Computed values

Q: What does transition-state theory with Eckart tunneling on r2SCAN-D4//ωB97X-D3(BJ) give for the gas-phase reaction Ru(C2H5)Cp(CO) + B(OH)(OSiH3)2 → RuH(OB(OSiH3)2)(C2H5)Cp(CO) (second reactant: a molecular model of boron's hydroxyl; surface modeled: silica) (remark: not checked against measurements)?
A: The base-10 logarithm of the limiting high-pressure rate constant k_∞ in cm³ molecule⁻¹ s⁻¹ at 100 °C is -24.3, the base-10 logarithm of the limiting high-pressure rate constant k_∞ in cm³ molecule⁻¹ s⁻¹ at 200 °C is -22.6, the base-10 logarithm of the limiting high-pressure rate constant k_∞ in cm³ molecule⁻¹ s⁻¹ at 300 °C is -21.5 and the base-10 logarithm of the limiting high-pressure rate constant k_∞ in cm³ molecule⁻¹ s⁻¹ at 400 °C is -20.7.

Q: What does r2SCAN+rVV10 give for the reaction NH3(g) + CH3* → NH2* + CH4(g) (exchange with a surface group; the molecule's H atom bonds to the surface group's C atom, and the rest of the molecule stays on the surface) at a surface Ga atom on otherwise uncovered (10-10) surface of Al0.25Ga0.75N (H* on an N next to the site, 1.29 nm² cell) (remark: one random arrangement of the alloy)?
A: The ZPE(adsorbed state before reaction) − ZPE(separated reactants) is 0.13 eV and the difference in zero-point energy between the separated products and the separated reactants (products minus reactants) is 0.01 eV.

Task: estimate the r2SCAN ΔSCF on r2SCAN+rVV10 geometries result for a surface Ni atom (bonded to 6 Al and 4 Ni, and to Cl of the adsorbate; 0.2 Å below the adsorbate-free surface's top heavy atom; one of 2 alike) beside reacted SiHCl3 (split into Cl2HSi (on Ni) and Cl (on Al and Ni)) on bare NiAl(110) surface (at a coverage of 1.08/nm²) (remark: its lab check passed, but had no case like this; other products may be lower).
Answer: binding energy of the Ni 2p3/2 photoemission line (zero at the Fermi level, calibrated using one measured line) 852.45 eV, Ni 2p3/2 chemical shift referenced to the substrate's own Ni 2p3/2 line -0.42 eV, ΔBE_initial(Ni 2p3/2) vs. substrate peak -0.37 eV and screening component of the substrate-referenced nickel 2p3/2 binding-energy shift -0.05 eV

Task: estimate the r2SCAN-D4//ωB97X-D3(BJ) result for the gas-phase dissociative electron attachment e⁻ + Si(OMe)(OEt) → Si(OEt)⁻ + OCH3 (remark: not checked against measurements).
Answer: E_th (thermochemical, 0 K) 3.89 eV

Q: What does rev-vdW-DF2//r2SCAN+rVV10 give for the reaction MoO2Cl2 → MoO2Cl* + Cl* at a full inhibitor layer of 1-hexyne (bound by BuCCH → C6H9* + ½ H2; 5.9 per nm²) on clean molybdenum (110) surface (1.54 nm² supercell) (remark: not checked against measurements; the inhibitors move aside, over an unknown barrier)?
A: The E(adsorbed products) − E(separated reactants) is 0.10 eV.

Task: estimate the rev-vdW-DF2 result for the surface reaction Si2H6_ads → SiH3SiH2_ads + H_ads on C54-type TiSi2(131) terminated by both Si and Ti atoms (axis convention a < b < c).
Answer: transition-state Si–H bond length for the bond being broken 1.88 Å, modulus of the imaginary harmonic frequency of the transition structure on a rigid slab 392 1/cm, Bader charge on the adsorbate in the transition state (net) -0.76 e and ZPE correction to E_a,fwd -0.05 eV

Q: What does rev-vdW-DF2//r2SCAN+rVV10 give for the reaction O-H* + Ru(C6H6)(chd) → O-Ru(C6H6)(chd·H)* (Ru(C6H6)(chd) = (benzene)(1,3-cyclohexadiene)ruthenium) at a full inhibitor layer of bis(dimethylamino)dimethylsilane (bound by SiMe2(NMe2)2 + H* → SiC4H12N* + C2H7N; 2.1 per nm²) on amorphous SiO2 film surface with an areal OH density of 4.1/nm² (1.45 nm² supercell) (remark: not checked against measurements; one patch of a glass that a learned potential made; the slab has a lower form)?
A: The energy of the transition state with respect to the separated reactants is 1.62 eV, the E_TS − E_IS, with the adsorbed state as initial state (IS) is 2.31 eV, the change in transition-state energy on inhibition, inhibited minus uninhibited, most favourable site on each surface is 1.85 eV and the E(adsorbed products) − E(separated reactants) is 0.83 eV.

Q: What does HSE give for host-network oxygen near the interface of a-In2O3 covered by a-HfO2 (0.7 Å into the amorphous HfO2 from interface 2, total charge +1, reaction: O-H → H on another O, sought towards the channel's middle) (remark: one path at one site in one model; not checked against measurements)?
A: The ΔE‡ (forward) is 0.82 eV, the E_a,rev is 1.08 eV and the energy change of the reaction (products minus reactants) is -0.26 eV.

Task: estimate the LDA result for a parallel bilayer of GaS in AbbA BccB stacking (sites lettered from the bottom, anions in capitals, doped by two symmetric gates, carriers at 300 K, atoms held fixed) (remark: not checked against measurements).
Answer: fraction of carriers in layer 1 from the bottom at a hole density of 3×10¹³ cm⁻² 0.49, fraction of carriers in layer 2 from the bottom at a hole density of 3×10¹³ cm⁻² 0.51, fraction of carriers in layer 1 from the bottom at a hole density of 1×10¹³ cm⁻² 0.49, fraction of carriers in layer 2 from the bottom at a hole density of 1×10¹³ cm⁻² 0.51, fraction of carriers in layer 1 from the bottom at a hole density of 0.3×10¹³ cm⁻² 0.49 and fraction of carriers in layer 2 from the bottom at a hole density of 0.3×10¹³ cm⁻² 0.51

Q: What does r2SCAN+rVV10 give for initially bare Si(100), with buckled dimers (p(2×2)), after adsorbing 8.5 Cl per nm² (1.18 nm² cell) (remark: a rebuilt layer, which a real surface needn't reach; this method missed its lab check on level shifts)?
A: The slab VBM vs. vacuum is -6.23 eV and the E_LUMO − E_vac of the slab is -5.15 eV.

Q: What does r2SCAN+rVV10 give for pseudomorphic Fe on graphene (2 ML thick)?
A: The electronic work function (EWF) is 5.23 eV, the minimum interatomic distance between the first monolayer and substrate C is 2.14 Å, the first-layer Bader charge per atom is 0.19 e, the magnitude of the Hirshfeld spin moment per top-layer atom is 2.78 Bohr magnetons and the top-layer d-band center, ε_d − E_F is -1.12 eV.

Task: estimate the r2SCAN+rVV10 result for 1T-TiS2 monolayer, free-standing, with one top-side S point vacancy and one Ir atom (remark: this method missed its lab check).
Answer: maximum binding energy over all sites, relative to the free atom (positive = bound) 5.96 eV, saddle-point energy for passing through, measured from the free-atom limit -4.21 eV, energy relative to bulk Ir at its deepest site 1.62 eV, transition-state energy for passing through the sheet, relative to bulk Ir 3.37 eV, energy change from an adatom on the pristine sheet to the most stable site -0.59 eV and energy change from an adatom on the pristine sheet to the transition state for crossing the sheet 1.16 eV

Q: What does r²SCAN give for an O atom (neighbours Zn at 1.94 Å (which has 3 O), Zn at 1.98 Å (4 O), Zn at 2.01 Å (4 O), Zn at 2.04 Å (4 O); 2.43 Å from the defect) at an O vacancy holding two H (charge +1; as two H on metals; the missing O was bonded to 2 Ga and 1 Zn; nearest metals Ga at 1.7 Å, Zn at 1.8 Å, Ga at 2.9 Å, Zn at 3.5 Å and Zn at 3.5 Å) in amorphous ternary oxide containing gallium and zinc in a mole ratio of 1 to 5 (remark: a learned potential made the glass; this form is never the stable one in HSE06)?
A: The s contribution to the local spin moment in the PAW sphere is 0.005 electrons and the α minus β p-electron population in the atom's PAW sphere is 0.110 electrons.

Task: estimate the HSE06 on r2SCAN geometries result for an O atom (bonded to 1 In and 2 Ga; to 2 In and 1 Ga without the defect; 2.98 Å from the defect) at an O vacancy holding one H (charge +1; as H on metal; the missing O was bonded to 1 In and 2 Ga; nearest metals Ga at 1.8 Å, Ga at 2.2 Å, In at 2.5 Å, Ga at 2.8 Å and In at 3.6 Å) in amorphous ternary oxide containing indium and gallium in a mole ratio of 1 to 1 (remark: such values missed their lab check; a learned potential made the glass).
Answer: NQCC C_Q for ¹⁷O 4.64 MHz

Task: estimate the HSE result for a substitutional Ru impurity at the Ta site in ferroelectric LiTaO3.
Answer: emission FWHM at 300 K for hole capture in charge state -1 0.66 eV

Q: What does r2SCAN on r2SCAN+rVV10 geometries give for the reaction Hf-N + NH3 → Hf-NH2 + H-N of one molecule with one Hf-N bond in glassy Hf2Si2O5N2 (one representative reaction site, 2 Å bond, target Hf linked to 5 O and 1 N, leaving-group N linked to 2 Si and 1 Hf at 100° and 139° to that bond) (remark: barely checked against measurements; a learned potential made the glass; other bonds change too; probably about 0.2 eV too low, to judge by coupled cluster on molecules; the search is unsure in glasses with a metal; includes the molecule's move from another atom, where it may react more easily; the attacked bond doesn't fully break; a higher saddle may lie on the way)?
A: The energy barrier relative to the most stable pre-reaction complex at the bond is 1.41 eV.